Computed values

1. triclinic Sr2CuH2Se4O12 (P-1, No. 2): r2SCAN upper limit of the phonon spectrum 3421 1/cm, highest LO phonon frequency at Γ 3421 1/cm, ⟨ωph⟩ 470 1/cm, equivalent Debye temperature for the first phonon frequency moment 902 K, maximum phonon gap width Δω_max 2215 1/cm, ZPE 87.4 meV/atom
2. monoclinic ZrAsO4F (C2/m, No. 12), electrons: HSE06 with spin–orbit coupling thermopower at room temperature for a doping level of 1e+18 cm⁻³ -680 uV/K, thermopower at room temperature for a doping level of 1e+19 cm⁻³ -484 uV/K, thermopower at room temperature for a doping level of 1e+20 cm⁻³ -301 uV/K, thermopower at room temperature for a doping level of 1e+21 cm⁻³ -141 uV/K
3. trigonal Al3Ca3SbSi2O14 (P321, No. 150), at 600 K: r2SCAN ω at 50% κph accumulation (100 nm grains) 195 1/cm, ω at 90% κph accumulation (100 nm grains) 778 1/cm
4. monoclinic iron palladium oxide Fe2PdO5 (C2/c, No. 15), at 600 K: r2SCAN+U cubic anharmonicity of the forces at classical thermal amplitudes as a percentage of the harmonic term 20, four-phonon share of heat-carrying phonon scattering in per cent 12, off-diagonal contribution to lattice thermal conductivity in percent 14
5. tetragonal Bi4BaO6Br2 (I4/mmm, No. 139): HSE06 with spin–orbit coupling equilibrium electron-hole pair density of the undoped crystal at room temperature 6.7e+18 cm⁻³, equilibrium electron-hole pair density of the undoped crystal at 600 K 3.2e+19 cm⁻³, equilibrium electron-hole pair density of the undoped crystal at 900 K 7.5e+19 cm⁻³
6. monoclinic barium tungsten fluoride BaWF7 (P2_1/m, No. 11): r2SCAN+U enthalpy of formation -3.3 eV per atom
7. monoclinic lithium silver iridium oxide LiAg3Ir2O6 (C2/m, No. 12), at 300 K: r2SCAN lattice thermal conductivity along the a axis 3.5 W m-1 K-1, lattice thermal conductivity along the b axis 2.9 W m-1 K-1, c-axis lattice thermal conductivity 5.7 W m-1 K-1
8. gamma-MnS: r2SCAN and HSE06 frequency of the highest polar LO mode 350 1/cm
9. triclinic strontium palladium titanium oxide Sr4PdTi3O12 (P-1, No. 2): r2SCAN (remark: without LO-TO splitting) highest-frequency Γ mode without LO–TO splitting 823 1/cm
10. hexagonal Gd2O3: r2SCAN vibrational Helmholtz free energy at 50 K 53 meV/atom, vibrational Helmholtz free energy at 100 K 50 meV/atom, vibrational Helmholtz free energy at 200 K 38 meV/atom, vibrational Helmholtz free energy at 298 K 16 meV/atom, vibrational Helmholtz free energy at 600 K -87 meV/atom, vibrational Helmholtz free energy at 1000 K -282 meV/atom
11. hexagonal zirconium silver antimonide Zr5AgSb3 (P6_3/mcm, No. 193): r2SCAN centroid of the Zr-projected phonon DOS 155 1/cm, centroid of the Ag-projected phonon DOS 118 1/cm, centroid of the Sb-projected phonon DOS 133 1/cm
12. monoclinic Na3YB2O6 (P2_1/c, No. 14): r2SCAN frequency ω of the strongest infrared-active mode 1213 1/cm, absolute infrared intensity of the most intense band 1616 km/mol, total infrared intensity 7492 km/mol, frequency of the highest polar LO mode 1420 1/cm
13. cubic ytterbium magnesium iron hydride Yb4Mg4Fe3H22 (P-43m, No. 215): r2SCAN with spin–orbit coupling (remark: The undoped crystal's own electrons and holes change the coefficient by 10 μV/K or more up to 10²¹ per cm³ at 300 K, up to 10²¹ at 600 K and up to 10²¹ at 900 K, and the second set's often at heavier doping and lower temperature too. Those values, of which some even have their sign reversed, hang on the gap, and on giving electrons and holes the same relaxation time. r2SCAN can close a real gap. HSE06 gives these bands a gap of 1.35 eV; The holes are so heavy that they may hop rather than move in bands, which the calculation assumes) intrinsic electrical conductivity divided by the relaxation time at room temperature 16 ×10¹⁸ per Ω m s, intrinsic electrical conductivity divided by the relaxation time at 600 K 38 ×10¹⁸ per Ω m s, intrinsic electrical conductivity divided by the relaxation time at 900 K 60 ×10¹⁸ per Ω m s
14. orthorhombic strontium palladium germanide SrPd5Ge2 (Immm, No. 71): r2SCAN plasma frequency 4.1 eV, square root of the mean-square Fermi velocity 0.54 ×10⁶ m/s, electronic density of states N(EF) for both spin directions 0.40 per eV per atom, electron–phonon coupling constant λ 0.39, λtr 0.34, phonon energy ħω where cumulative λtr(ω) reaches λtr/2 10 meV
15. triclinic Au2BaSiSe3S (P1, No. 1): r2SCAN+rVV10 vibrational Helmholtz free energy at 50 K 28 meV/atom, vibrational Helmholtz free energy at 100 K 21 meV/atom, vibrational Helmholtz free energy at 200 K -6 meV/atom, vibrational Helmholtz free energy at 298 K -43 meV/atom, vibrational Helmholtz free energy at 600 K -199 meV/atom, vibrational Helmholtz free energy at 1000 K -466 meV/atom
16. Cu2CrS4 (I-42m), electrons: r2SCAN with spin–orbit coupling (remark: The undoped crystal's own electrons and holes change the coefficient by 10 μV/K or more up to 10²⁰ per cm³ at 600 K and up to 10²⁰ at 900 K, and the second set's often at heavier doping and lower temperature too. Those values, of which some even have their sign reversed, hang on the gap, and on giving electrons and holes the same relaxation time. r2SCAN usually makes a gap too narrow. HSE06 gives these bands a gap of 1.15 eV) thermopower at 900 K for a doping level of 1e+18 cm⁻³ 186 uV/K, thermopower at 900 K for a doping level of 1e+19 cm⁻³ 167 uV/K, thermopower at 900 K for a doping level of 1e+20 cm⁻³ -70 uV/K, thermopower at 900 K for a doping level of 1e+21 cm⁻³ -225 uV/K
17. monoclinic potassium vanadium sulfide KV5S8 (Cm, No. 8): r2SCAN S a-axis RMS displacement at 298 K 0.081 angstrom, root mean square displacement (RMSD) of S along the crystallographic b axis at 298 K 0.078 angstrom, root mean square atomic displacement (S, ∥ c, 298 K) 0.084 angstrom
18. orthorhombic magnesium zinc telluride MgZnTe2 (Pmn2_1, No. 31), at 300 K: r2SCAN+rVV10 κph 11 W m-1 K-1, kL (no isotope scattering) 11 W m-1 K-1, κL at 100 nm grain size 4.3 W m-1 K-1, lattice contribution to the thermal diffusivity 8.5 mm²/s, volumetric specific heat at constant volume 1.28 MJ/(m³ K), Cv-weighted anharmonic phonon linewidth as % of frequency 1.0
19. LiZn(CO3)(OH) (Pmn21): r2SCAN highest linear electro-optical (Pockels) coefficient 3.33 pm/V, maximum n³r 13.0 pm/V, largest n³r divided by the dielectric constant along the field 2.80 pm/V
20. monoclinic potassium yttrium scandium sulfide K3Y2ScS6 (C2/m, No. 12), at 600 K: r2SCAN+rVV10 cubic anharmonicity of the forces at classical thermal amplitudes as a percentage of the harmonic term 25, four-phonon share of heat-carrying phonon scattering in per cent 11, off-diagonal contribution to lattice thermal conductivity in percent 13
21. monoclinic yttrium chloride Y2Cl3 (C2/m, No. 12), electrons: r2SCAN with spin–orbit coupling (remark: The undoped crystal's own electrons and holes change the coefficient by 10 μV/K or more up to 10¹⁸ per cm³ at 600 K and up to 10¹⁹ at 900 K, and the second set's often at heavier doping and lower temperature too. Those values hang on the gap, and on giving electrons and holes the same relaxation time. r2SCAN usually makes a gap too narrow. HSE06 gives these bands a gap of 1.22 eV) thermopower at room temperature for a doping level of 1e+18 cm⁻³ -616 uV/K, thermopower at room temperature for a doping level of 1e+19 cm⁻³ -419 uV/K, thermopower at room temperature for a doping level of 1e+20 cm⁻³ -226 uV/K, thermopower at room temperature for a doping level of 1e+21 cm⁻³ -82 uV/K
22. rhombohedral hafnium titanium sulfide Hf3TiS8 (R-3m, No. 166): r2SCAN and r2SCAN+rVV10 static relative permittivity 52
23. orthorhombic iron palladium selenide FePd2Se2 (Ibam, No. 72): r2SCAN mean atomic volume 17 Å3/atom
24. monoclinic Ba2NbO9P2F (P2_1, No. 4): r2SCAN largest longitudinal piezoelectric stress constant 0.06 C m⁻², maximum d33 over all directions 1.0 pC/N, max. shear d coefficient 1.5 pC/N, abs(dh) 0.2 pC/N, maximum g33 over all directions 11.5 mV m/N, maximum thickness-mode electromechanical coupling coefficient k_t² 0.0 %